First-principles data

According to mBEEF, V3Cr5 in Im-3m (remark: doubtful: it includes the strain energy of another functional's geometry) has a formation energy of 0.09 eV/atom.
At the HSE level, the SrPt4Ga2(001) surface in P4_2/mnm (t_film = 6.0 Å) (remark: doubtful: it includes the strain energy of another functional's geometry) shows a surface energy of 1.49 J/m2.
At the r²SCAN level, the Cs2GeF2Cl4(100) surface in I4/mmm (t_film = 10.5 Å) shows an ionization energy of 6.90 eV.
According to r2SCAN+D3(BJ), W2MoSe2S2Te2 in Cm has a volume of 21.3 Å³/atom.
At the HSE level, the (110) surface of MgAu2Bi in P4/mmm (9.7 Å film) shows a computed band gap of 0.00 eV.
According to r²SCAN, BaAu2GaSi in Cmme has a lattice constant a of 6.464 Å, a lattice constant b of 6.470 Å and a lattice constant c of 10.49 Å.
At the HSE level, Ga4Al2P3As3 in P-4m2 (remark: doubtful: it includes the strain energy of another functional's geometry) shows a formation energy of -0.55 eV/atom.
At the MACE-MPA-0 (machine-learned potential) level, Zr2Te3Se in Cm shows a bulk modulus of 45 GPa.
At the HSE level, the antifluorite Mg2Ge(110) surface (t_film = 6.7 Å) shows an electron affinity of 4.02 eV.
According to r²SCAN, a neutral nickel self-interstitial in NiSn2 in Fm-3m (24-atom supercell) has a density of states within about 0.4 eV of the Fermi level of 0.401 states/eV per atom.
According to r2SCAN+SOC, Mg4Sc6HfZr in I4/mmm has a density of states within about 0.4 eV of the Fermi level of 0.998 states/eV per atom.
According to GGA-PBEsol, a (001) film of NiSi (about 11 Å thick, with Ir for the outermost Ni) has a density of states within about 0.2 eV of the Fermi level of 0.374 states/eV per atom.
According to r²SCAN, ScNbFeSiGe in Cm has a formation energy of -0.51 eV/atom.
According to r²SCAN, the Li2PbGeS3Se(010) surface in Cm (t_film = 9.2 Å) (remark: doubtful: it includes the strain energy of another functional's geometry) has a surface energy of 0.40 J/m2.
At the optB88-vdW level, a sheet of Hf2PtS3Se3 in Cm (1 layer) (remark: doubtful) shows a mean electron effective mass of 0.35 m_e.
According to MACE-MPA-0+D3(BJ) (machine-learned potential), InGa4Sb5 in Imm2 has a transverse speed of sound in a polycrystal of 2.057 km/s and an elastic Debye temperature of 220.7 K.
According to GGA-PBEsol, CdZn3O4 in I-42m has an elastic constant C33 of 149.7 GPa, an elastic constant C44 of 50.94 GPa, a Poisson's ratio (Hill average) of 0.390, a longitudinal speed of sound in a polycrystal of 5.385 km/s, a transverse speed of sound in a polycrystal of 2.289 km/s and an elastic Debye temperature of 330.1 K.
According to r²SCAN, a (110) slab of CaScAu4 (approximately 10 Å thick, with Pd on the outermost Au sites) (remark: doubtful) has a density of states within about 0.2 eV of the Fermi level of 0.426 states/eV per atom.
At the r²SCAN level, TiMo5Al2 in R-3m shows a lattice constant a of 4.432 Å and a lattice constant c of 21.69 Å.
At the HSE12 level, the Ba3Pd2Ga2(100) surface in Immm (t_film = 8.7 Å) (remark: doubtful: it includes the strain energy of another functional's geometry) shows a surface energy of 0.56 J/m2.
At the HISS level, a (100) slab of CaNi2Ga2 (approximately 8 Å thick, with Sr on the outermost Ca sites) shows a density of states within about 0.2 eV of the Fermi level of 0.443 states/eV per atom.
At the OFR2 level, a neutral vacancy on the titanium sublattice in HfTiAl4 in F-43m (48 atoms per supercell, pure elements as reference) (remark: doubtful: it includes the strain energy of another functional's geometry) shows a formation energy of 2.70 eV.
At the GGA-PBEsol level, a (10-10) slab of AuBi (with a thickness of about 12 Å) shows a lattice constant a of 4.575 Å, a lattice constant b of 5.520 Å, a mean distance to the nearest neighbour of 2.832 Å and a height between the outermost atoms of 10.15 Å.
At the BEEF-vdW level, Pb substituting for Al in Nb3Mo3PtAl in R3 (1 in 4) shows a density of states within about 0.4 eV of the Fermi level of 1.045 states/eV per atom.
According to GGA-PBEsol, the (001) surface of HfW2TiO8 in Immm (10.3 Å film) (remark: doubtful: this method may have relaxed the cell to another structure than the given one) has a density of states within about 0.2 eV of the Fermi level of 0.600 states/eV per atom.
According to GGA-PBEsol, NdFe4P12 in Im-3 has a density of states within about 0.4 eV of the Fermi level of 0.832 states/eV per atom, a spin polarisation near the Fermi level of 38.22 % and a largest spin moment on one atom of 2.856 μB.
According to HSE, the Hf2N2Se(100) surface in Immm (t_film = 12.4 Å) has a surface energy of 1.73 J/m2.
At the HSEsol level, the Y6In5Ga(100) surface in Cmmm (t_film = 7.8 Å) shows a work function of 3.82 eV.
According to GGA-PBEsol, Ag9Ge2O8I in C2/m has a density of states within about 0.4 eV of the Fermi level of 0.266 states/eV per atom.
At the r²SCAN level, Ba2ScN4 in I4/mmm shows a density of states within about 0.4 eV of the Fermi level of 1.006 states/eV per atom.
According to r²SCAN, the Cs2TaF2Br4(110) surface in C2/m (t_film = 18.3 Å) has a work function of 3.47 eV.
According to DFT-LDA, Pb4STe3 in C2/m has a volume of 30.0 Å³/atom.